{"formula": "Mg2LaTaO6", "sg": "C2/m", "xc": "r²SCAN", "remark": "doubtful", "hole mass (harmonic mean over directions) [m_e]": 1.686}